Task: estimate the rVV10 result for TeCl3 [Cm] (remark: without LO-TO splitting).
Answer: highest zone-center phonon frequency 294 cm-1

Task: estimate the TM result for Pd2CuSn [I4/mmm] (-1.5% biaxial strain in the (010) plane).
Answer: volume 15.0 Å³/atom

Task: estimate the r²SCAN result for L12 FePd3 (at 5 GPa).
Answer: net magnetic moment 1.10 μB/atom
In the lab, FePd3 (Cu3Au type, Pm-3m) at ambient pressure shows a saturation moment per atom of 1.09 μB (0 K, ordered state).

Task: estimate the vdW-DF-C09 result for Sn5SSe3Te [R3m] (remark: doubtful: it includes the strain energy of another functional's geometry).
Answer: formation energy -0.51 eV/atom

Q: What does GGA-PBEsol give for Cu2HgBrCl2I [P1] (-0.8% biaxial strain in the (001) plane)?
A: The volume is 26.4 Å³/atom.

Q: What does MACE-MPA-0 (machine-learned potential) give for Na2ZnSnTe4 [I-4]?
A: The shear modulus (Hill average) is 5.15 GPa, the Young's modulus (Hill average) is 13.98 GPa, the elastic constant C11 is 35.40 GPa, the elastic constant C12 is 15.75 GPa, the elastic constant C13 is 17.74 GPa and the elastic constant C33 is 14.25 GPa.

Task: estimate the GGA-PBEsol result for CoNi4 [Immm].
Answer: lowest optical phonon at the zone centre (negative if imaginary) 134.8 cm⁻¹

Task: estimate the GGA-PBEsol result for Co3N [P6322] (-0.75% uniaxial strain along [0001]) (remark: without LO-TO splitting).
Answer: highest zone-center phonon frequency 595 cm-1

Task: estimate the GGA-PBEsol result for ScZr4TaSi4 [P4/m].
Answer: phonon-limited resistivity at 300 K 51.4 μΩ cm

Q: What does GGA-PBEsol give for AgAlSiTe2Se2 [C2]?
A: The mean electronic relative permittivity is 9.032 and the long-wavelength refractive index (mean over directions) is 3.005.

Q: What does r²SCAN give for wurtzite beryllium selenide (+1.5% shear strain between [1-100] and [11-20])?
A: The energy relative to the unstrained cell is 0.682 meV/atom and the shear stress is 0.847 GPa.

Q: What does r²SCAN give for C40 chromium disilicide (-2% biaxial strain in the (0001) plane)?
A: The energy relative to the unstrained cell is 14.49 meV/atom and the mean in-plane stress, positive in tension is -10.47 GPa.

Q: What does GGA-PBEsol give for MoPt [Pmma]?
A: The volume is 14.9 Å³/atom.

Q: What does GGA-PBEsol give for Zr2GaN [P63/mmc]?
A: The elastic constant C33 is 254.9 GPa, the elastic constant C44 is 111.3 GPa, the Poisson's ratio (Hill average) is 0.246, the longitudinal speed of sound in a polycrystal is 6.391 km/s, the transverse speed of sound in a polycrystal is 3.708 km/s and the elastic Debye temperature is 488.8 K.

Q: What does SevenNet-l3i5 (machine-learned potential) give for Sr4TeSe3 [R-3m]?
A: The formation energy is -1.98 eV/atom.

Q: What does PET-OMat-S (machine-learned potential) give for NaSrP [R-3m]?
A: The volume is 30.1 Å³/atom.

Q: What does GGA-PBEsol give for PTe [I4/mmm]?
A: The density is 5.369 g/cm³, the mean distance to the nearest neighbour is 2.550 Å, the lattice constant a is 5.659 Å, the lattice constant c is 6.125 Å and the mean distance from the P site to its first shell of neighbours is 2.240 Å.

Q: What does WC give for ordered Mg0.5Zn0.5Hf [P4mm]?
A: The density of states within about 0.2 eV of the Fermi level is 0.769 states/eV per atom and the mean Fermi velocity is 3.467 10⁵ m/s.

Q: What does Stillinger-Weber (force field) give for ordered CdS0.2Se0.8 [R3m]?
A: The bulk modulus is 55 GPa.

Task: estimate the HSE result for YRuIn5 [P4/mmm].
Answer: calculated band gap 0.00 eV

Q: What does Stillinger-Weber (force field) give for HgZn2CdSSe3 [Cm] (+1.5% biaxial strain in the (001) plane, other dimensions held)?
A: The lowest optical phonon at the zone centre (negative if imaginary) is 62.47 cm⁻¹.

Task: estimate the GGA-PBEsol result for Pt2Cu3Ni3 [Fmmm].
Answer: net magnetic moment 0.14 μB/atom

Task: estimate the MEAM (force field) result for VNi5 [C2/m] (+1.5% uniaxial strain along [001]).
Answer: lowest optical phonon at the zone centre (negative if imaginary) 159.7 cm⁻¹

Task: estimate the RPA@r2SCAN result for KCdIrH6 [F-43m].
Answer: formation energy -0.10 eV/atom